- cubic Y2O3 (Ia-3), Zr on Y's site next to interstitial O, charge 0, spin 1/2, on the Y site with 6 O at a mean 2.28 Å, about C1 symmetry, nucleus: Zr with 7 O at 2.12 to 2.25 Å, part of the defect, 2.12 Å from the atom with the most spin: HSE06 (remark: this charge is never the stable one) net spin on the atom (in its Voronoi cell) -0.017 electrons, net s spin on the atom (in its PAW sphere) -0.003 electrons, net p spin on the atom (in its PAW sphere) -0.001 electrons, net d spin on the atom (in its PAW sphere) -0.012 electrons
- gaseous Co(CO)2(NO)(thf), name: dicarbonyl(nitrosyl)(tetrahydrofuran)cobalt: ωB97M-V//ωB97X-D3(BJ) (remark: spin-contaminated) Co 3d share of the extra electron's orbital in the fragmented anion 87 %, Co 4s share of the extra electron's orbital in the fragmented anion 11 %, root-mean-square radius of the extra electron's orbital in the fragmented anion 1.0 Å
- (110)-oriented germanium in which every top surface atom carries one F atom, etch step (*Ge)(*GeF)GeF2 + HF(g) → (*GeF)GeF3 + *GeH (HF breaking the Ge-Ge back bond; once the site has reacted with 1 F2), 1.36 nm² supercell: transition-state theory on rev-vdW-DF2//r2SCAN+rVV10 (remark: r2SCAN+rVV10 missed its lab check on barriers) log10 of the rate of crossing the barrier in s⁻¹ (from the gas at 1 Torr, per free site, 25 °C) -8.7, log10 of the rate of crossing the barrier in s⁻¹ (from the gas at 1 Torr, per free site, 250 °C) -4.0, log10 of the rate of crossing the barrier in s⁻¹ (from the gas at 1 Torr, per free site, 600 °C) -1.4, log10 of the rate constant of crossing the barrier in s⁻¹ (from the adsorbed state, 25 °C) -4.8, log10 of the rate constant of crossing the barrier in s⁻¹ (from the adsorbed state, 250 °C) 2.3, log10 of the rate constant of crossing the barrier in s⁻¹ (from the adsorbed state, 600 °C) 6.1
- Si$_3$N$_4$ (trisilicon tetranitride), N primary knock-on atom (PKA), β-Si$_3$N$_4$ structure, on a threefold axis, 3-fold coordinated by Si, 182-atom supercell at 0 K, PKA direction [-0.96 1 -0.04 0.97], 15° from the nearest bond direction, impact parameter 0.5 Å with the Si atom 1.7 Å ahead, single trajectory at a PKA energy of 42.8 eV: HSE06 on r2SCAN geometries (remark: not checked against measurements) energy stored in the relaxed damage 9.03 eV
- p(2×2)-reconstructed Si(100) (initially bare, buckled dimers) after an uptake of 13.5 F atoms nm⁻², one impact of a neutral 35 eV Ar atom, perpendicular incidence, target point 0.1 Å from the highest Si, line 1.30 Å from F lying 0.8 Å above the top and 1.50 Å from F lying 0.6 Å above the top, substrate at 0 K: r2SCAN molecular dynamics (remark: not checked against measurements; one trajectory, not a mean) number of the slab's bonds left broken (between the atoms that remain, after relaxing) 2, number of new bonds in the slab (between the atoms that remain, after relaxing) 2
- amorphous In-Ga-Zn oxide (In:Ga:Zn = 1:3:2), O atom (bonded to 1 In, 1 Ga and 1 Zn; 3.41 Å from the defect) at interstitial H (charge +1; as a hydroxyl; nearest metals Ga at 2.5 Å, Ga at 2.5 Å, Ga at 3.3 Å, Zn at 3.4 Å and Ga at 3.5 Å): r2SCAN (remark: such values missed their lab check; a learned potential made the glass) quadrupole coupling C_Q of ¹⁷O 5.14 MHz, field-gradient asymmetry η 0.49
- 4H-carborundum, silver dopant on a silicon site, 4H, Si(h) site, charge state -1, 2 unpaired electrons, free-carrier scattering neglected, directionally averaged: r2SCAN + T-matrix and Boltzmann transport (remark: this method missed its lab check on dopants that give free carriers; the defect's scattering is probably a little low; leaves out scattering by the defect's spin or reorientation; may not be converged in the phonon mesh; rough, as it's largely extrapolated to long waves; rough, as its electronic state depends on the k-points; the force constants are rough; sensitive to a small gap between the defect's levels) lattice thermal conductivity at 300 K (1e21 defects/cm³) 33.3 W/(m K)
- O vacancy near an interface of the HfO$_2$/SiO$_2$/Si(110) stack, in SiO$_2$ (amorphous), 1.2 Å away from its boundary with the upper (110) side of the Si slab, interface no. 1, site with 2-fold silicon coordination: r2SCAN (remark: one site in one model; one charge is only metastable; the defect moves or rebonds away from this site; not converged with the cell's size; the same calculation in HSE06 missed its lab check) transition level above valence band of Si (+1/0) -1.36 eV
- Y-for-Ni substitution in amorphous Ni$_{55}$W$_{45}$, arithmetic mean over sites: r2SCAN (remark: a learned potential made the glass) Bader charge of Y 1.40 e, Bader volume of Y 12.4 Å³, magnetic moment of Y 0 μB, distance from Y to its nearest atom 2.44 Å
- ordered Mg$_{0.5}$Zn$_{0.5}$Se (P$\bar{4}$m2, #115), rhenium dopant on a magnesium site, alloy with an ordered atomic arrangement: HSE06 zero phonon line (electron capture at charge +2) 2.07 eV, relaxation energy (electron capture at charge +2) 0.25 eV, mean phonon energy (electron capture at charge +2) 27 meV, lower bound on the Huang Rhys factor (electron capture at charge +2) 9.2, classical barrier to nonradiative capture (electron capture at charge +2) 3.27 eV, emission peak if radiative (electron capture at charge +2) 1.82 eV
- AB thermal ALD cycle for Cu on Cu(111) with A = Cu(P(CH$_3$)$_3$)Cp and B = CH$_3$CH(CH$_3$)OH, doses: 10 Pa for 2 s then 100 Pa for 10 s, with 5 s purges: a mean-field microkinetic model on r2SCAN+rVV10//rev-vdW-DF2 (worse than guessing on published processes) (remark: this model missed its lab check; the precursor already loosens a ligand as it lands; the model has no sink for the precursor's carbon, so any that stays limits growth) lowest temperature of the ALD window (scanned from 50 to 400 °C) 400 °C
- reaction Si(C(CH$_3$)$_3$)(OH)$_2$-OSiH$_3$ + HF in water that cleaves the Si-O bond (cluster model of low-k film or silane monolayer), 3 added explicit waters, c(etchant) = 1 mol/L, along the associative path: PBE0-D3(BJ)/SMD//B3LYP-D4 (remark: this method missed its lab check; the change with temperature is unreliable) log10 of the Eyring rate per bond in s⁻¹ (80 °C, 1 mol/L of etchant) -0.7
- CoSi$_2$(111) (bare, Si-Co-Si termination), Mo atom (bonded to 5 Cl, and to Si and Co of the surface) of intact adsorbed MoCl5, surface coverage 0.91 nm⁻²: r2SCAN on r2SCAN+rVV10 geometries (remark: at best metastable, as a reacted form is lower) Bader charge of Mo (ground state) 1.44 e, Bader charge of Mo (with the core hole, counting its charge) 1.07 e, local spin moment of Mo (ground state) 2.17 μB, local spin moment of Mo (with the core hole) 1.54 μB, adsorbate's gain of Bader electrons with the core hole (which overstates the charge transfer) 1.16
- the gas-phase dissociation Zr(NHMe)(NMe2)3⁺ → Zr(NHMe)(NMe2)2 + NMe2⁺ (rearranged): ωB97M-V//ωB97X-D3(BJ) (remark: not checked against measurements) dissociation energy at 0 K 2.71 eV
- amorphous mixed oxide of indium, gallium and zinc in the atomic proportions 2:3:1, Zn atom (bonded to 4 O; to 5 O without the defect; 2.15 Å from the defect) at an O vacancy holding one H (charge +1; as H on metal; the missing O was bonded to 2 Ga and 1 Zn; nearest metals Ga at 1.7 Å, Zn at 2.2 Å, Ga at 2.2 Å, Zn at 2.8 Å and Ga at 3.2 Å): r2SCAN (remark: such values missed their lab check; a learned potential made the glass; includes a lasting rearrangement of the glass) quadrupole coupling C_Q of ⁶⁷Zn 9.1 MHz, field-gradient asymmetry η 0.40
- rutile tin(IV) oxide (P4$_2$/mnm, #136), nitrogen dopant on an oxygen site, N↑ − N↓ equivalent to 2 μB at q = +3 and 1 μB at q = +2: r2SCAN (remark: it has rearranged away from the named sites; one charge is never the lowest (negative U); one charge would lose its carrier to a band; such energies were too low in their lab check) vertical emission energy if radiative (electron capture at charge +3) 0.45 eV, vertical photoionization energy (hole release from charge +3) 1.33 eV
- amorphous mixed oxide of indium, gallium and zinc in the atomic proportions 1:3:6, random atom, non-defective: r2SCAN ΔSCF (remark: not checked against measurements; a learned potential made the glass) core-level O 1s binding-energy shift (relative to its element's mean in the defect-free film, mean over the 6 sites where it's bonded to 1 In and 3 Zn) -0.34 eV, core-level O 1s binding-energy shift (relative to its element's mean in the defect-free film, mean over the 3 sites where it's bonded to 4 Zn) -0.04 eV, core-level Zn 2p binding-energy shift (relative to its element's mean in the defect-free film, mean over 16 sites) 0.05 eV, core-level Zn 2p binding-energy shift (relative to its element's mean in the defect-free film, lowest of 16 sites) -0.52 eV, core-level Zn 2p binding-energy shift (relative to its element's mean in the defect-free film, highest of 16 sites) 0.60 eV, scatter (1σ) of the core-level Zn 2p binding-energy shift (over 16 sites) 0.32 eV
- RuTi (Pm$\bar{3}$m, #221), hafnium dopant on a ruthenium site, rich limits from the elemental reference phases or the onset of spontaneous vacancy formation, neglecting secondary compound phases: RPBE on r2SCAN geometries (remark: not checked against measurements; may not be converged with the cell's size) solution energy (Ru-rich, Hf from bulk Hf) 2.72 eV, solution energy (Ti-rich, Hf from bulk Hf) 1.24 eV
- monoclinic hafnium(IV) oxide (P2$_1$/c, #14), yttrium dopant on a hafnium site paired with a tungsten dopant on a hafnium site, energetically preferred configuration in each charge state: r2SCAN (remark: not checked against measurements) relaxation volume (charge -1, Fermi level at the valence band top) 5.5 Å³, relaxation volume (charge -1, Fermi level at the conduction band bottom) 4.7 Å³
- Li-doped ZnSe (F-43m, 6.9×10²⁰ cm⁻³, 3.12% of Zn sites substituted), periodic neutral impurities, r2SCAN lattice of the undoped host, spin-orbit coupling neglected: TASK on r2SCAN geometries (remark: the same calculation in HSE06 missed its lab check) calculated change in the band gap on doping (between the host-like band edges) 0.057 eV
- the reactant complex of the gas-phase protolysis Mo(NH2)3Cl + NH3 → Mo(NH2)4 + HCl, triplet: ωB97X-D3(BJ) Mo-Cl distance (bond that the reaction breaks) 2.34 Å, Mo-Cl Mayer bond order (bond that the reaction breaks) 0.85, H-N distance (bond that the reaction breaks) 1.02 Å, H-N Mayer bond order (bond that the reaction breaks) 0.97, Mo-N distance (bond that the reaction forms) 2.32 Å, Mo-N Mayer bond order (bond that the reaction forms) 0.32
- O vacancy near the amorphous SiO$_2$/β-Ga$_2$O$_3$($\bar{2}$01) interface, 1.7 Å into the β-Ga$_2$O$_3$ layer from interface 1, site with 3 gallium neighbours: r2SCAN (remark: one site in one model; a nearby site is lower; a lower state of another sort isn't counted; not converged with the cell's size; the same calculation in HSE06 missed its lab check) transition level above valence band of β-Ga2O3 (+2/0) 2.10 eV
- ScSi(010) slab with one Hf atom substituted at the Si site 2.1 Å below its Sc-terminated surface, c < a < b setting, Hf moves off the lattice site on relaxation: RPBE on rescaled rev-vdW-DF2 geometries (remark: the same calculation in rev-vdW-DF2 missed its lab check on pure metals; a host atom moved far off its site) substitution energy (Hf taken from solid Hf, Si returned to solid Si) 3.01 eV
- monoclinic ZrO2 (P21/c), C on O's site next to Si on Zr's site, charge -1, spin 1/2, on the O site with 4 Zr at a mean 2.21 Å, about C1 symmetry: PBEsol on HSE06 geometries (remark: this charge is never the stable one) net spin on all the C atoms 0.66 electrons, net spin on all the O atoms 0.22 electrons, net spin on all the Si atoms 0.01 electrons, net spin on all the Zr atoms 0.11 electrons
- Ta$_2$O$_5$ (amorphous, 4.7 surface OH per nm²), O atom (in C6H19N3OTa; bonded to H and Ta; accepting an H bond from O, donating an H bond to O) of the adsorbed product of the step O-Ta(NMe2)4* + H2O → O-Ta(NMe2)3(OH)* + HNMe2 (earlier: Ta(NMe2)5 binds at O-H and loses NMe2 as HNMe2), surface coverage 0.79 nm⁻²: PBEsol ΔSCF on r2SCAN+rVV10 geometries (remark: not checked against measurements; one small patch, and a learned potential made the glass; the surface is metastable, as it has a lower form; the product may have lower forms) core-level O 1s binding-energy shift (relative to O bonded to 2 H in gaseous H2O) -3.93 eV
- titanium-doped Hf$_{0.5}$Zr$_{0.5}$O$_2$ in the polar Pca2_1 phase, Ti on 12.5% of cation sites, film orientation (111), biaxial strain -2%, alloy model: one Hf$_{14}$Zr$_{14}$Ti$_4$O$_{64}$ SQS, domain state: single, tensor axes: 1 = long axis, 3 = P direction from the fluorite reference: LDA (remark: not checked against measurements) elastic constant C11 449 GPa, elastic constant C22 415 GPa, elastic constant C33 380 GPa, elastic constant C23 141 GPa, elastic constant C13 144 GPa, elastic constant C12 192 GPa
- H(ads) on CoSi(100) with Co/Si termination and 5.1 P(ads) per nm² already present, 1.56 nm² surface supercell: rev-vdW-DF2 (remark: this method missed its lab check on clean surfaces; the clean surface's cell may differ in width) change in adsorption energy from the clean surface (positive if weaker) 0.03 eV
- transition state 2 along the aqueous OH⁻ pathway cleaving Si-O in Si(CH$_3$)(OH)$_2$-OSiH$_3$, a cluster representing a low-k organosilicate, 1 further explicit water, etchant at 1 mol/L, associative path; at this point: Si-O breaks: B3LYP-D4/C-PCM Si-O distance (bond to the leaving group) 2.223 Å, magnitude of the imaginary frequency 158 cm-1
- gaseous SbCl3(OMe2), name: trichloro(dimethyl ether)antimony: binary-encounter-Bethe (BEB) theory on G0W0 levels//ωB97X-D3(BJ) (remark: not checked against measurements) total electron-impact ionization cross section at 100 eV 21.8 Å², total electron-impact ionization cross section at 200 eV 16.9 Å², total electron-impact ionization cross section at 500 eV 9.70 Å², total electron-impact ionization cross section at 1000 eV 5.82 Å²
- layered hexagonal GaN co-doped with 12.5 cat% Be and 12.5 cat% Hf, held flat, zero pressure, one Ga$_{36}$Be$_6$Hf$_6$N$_{48}$ SQS: HSE06 on r2SCAN+rVV10 geometries (remark: not checked against measurements) energy relative to the wurtzite phase 321.7 meV per formula unit
- polar orthorhombic Hf$_{0.5}$Zr$_{0.5}$O$_2$ (space group Pca2_1) with 6.25% of the cations replaced by Al and 6.25% by Ta, 0% biaxial strain relative to the polar phase's (001) plane, lowest-energy orientation for this phase, one Hf$_{14}$Zr$_{14}$Al$_2$Ta$_2$O$_{64}$ SQS cell: r2SCAN (remark: not checked against measurements) energy relative to the polar Pca21 film 0.0 meV per formula unit
- breaking of the Al-P bond in a cluster model of AlP, Al(OH)$_2$(H$_2$O)-PH$_2$, on reaction with HBr in the aqueous phase, 3 additional explicit water molecules, 1 M preassociated etchant, incoming ligand binds to the metal first: ωB97M-V/C-PCM//B3LYP-D4 (remark: this method missed its lab check; the metal has fewer neighbors than in many solids, so may react far more easily than its film; the metal may hold too few waters; ωB97M-V's barriers on metals are below measured ones) Gibbs energy barrier at 25 °C (largest rise from the reactants or any minimum reached first) 37.7 kJ/mol, log10 of the Eyring rate per bond in s⁻¹ (25 °C, 1 mol/L of preassociated etchant) 6.2